First-principles data

- V$_{2}$MoTe$_{6}$ in #12, two-dimensional crystal, layer count 2: optB88-vdW work function 4.8 eV
- Rh$_{2}$Ni$_{3}$(0001) in #166, 10.3 Å thick film: PBEsol+DMFT calculated band gap 0.0 eV
- Ca$_{2}$BiAs(1 1 0) in #123, 12.5 Å thick film: HSEsol density of states within about 0.2 eV of the Fermi level 0.379 states/eV per atom
- ordered Zr$_{6}$IrTe$_{1.5}$Se$_{0.5}$ in #174: r²SCAN volume 21 Å³/atom